Compound  Space group  System  Functional  Transverse speed of sound in a polycrystal [km/s]  Elastic Debye temperature [K]
Cu2MnGeSe4  I-42m  -  PBEsol  2.008  241.4
W2Rh2CoAl5  P1  P1 order  PET-OMat-S (machine-learned potential)  2.843  391.9